Calculated properties

When the (100) face of strontium iodide in Pnma (d_slab = 6.3 Å) is calculated with MACE-MPA-0 (machine-learned potential), the surface energy is 0.05 J/m2.
We ran PET-OMat-S (machine-learned potential) on the (110) surface of chalcopyrite InGaP2 in I-42d (4.0 Å film) and found that its surface energy is 0.52 J/m2.
When the (11-20) surface of Cs2O in R-3m (8.5 Å film) is calculated with r²SCAN (remark: doubtful: it includes the strain energy of another functional's geometry), the surface energy is 0.19 J/m2.
When the (11-20) surface of NaSnN in P63mc (8.3 Å film) is calculated with r²SCAN+D3(BJ) (remark: doubtful: it includes the strain energy of another functional's geometry), the surface energy is 1.09 J/m2.
We ran GGA-PBEsol on the (001) face of TaW2 intermetallic in Fmmm (d_slab = 20.2 Å) and found that its surface energy is 3.50 J/m2.
We ran GGA-PBEsol on the (110) surface of CuAlTe2 in I-42d (6.4 Å film) and found that its surface energy is 0.37 J/m2.
When the (11-20) face of Sc2CSe in R3m (d_slab = 7.6 Å) is calculated with GGA-PBE, the surface energy is 0.66 J/m2.
When the (101) face of FeCu4Al5 intermetallic in P4/mmm (d_slab = 8.6 Å) is calculated with DFT-LDA (remark: doubtful: it includes the strain energy of another functional's geometry), the surface energy is 1.93 J/m2.
When the (110) face of CoAl7 intermetallic in P2/m (d_slab = 12.1 Å) is calculated with DFT-LDA (remark: doubtful: it includes the strain energy of another functional's geometry), the surface energy is 0.91 J/m2.
We ran GGA-PBEsol on the (010) face of gallium aluminum arsenide (Ga2AlAs3) in Imm2 (d_slab = 12.1 Å) and found that its surface energy is 0.67 J/m2.
When the (001) face of sodium thallide in Fd-3m (d_slab = 9.6 Å) is calculated with GGA-PBEsol (remark: doubtful: it includes the strain energy of another functional's geometry), the surface energy is 0.44 J/m2.
We ran r²SCAN on the (001) face of rutile magnesium fluoride (d_slab = 4.5 Å) and found that its surface energy is 1.28 J/m2.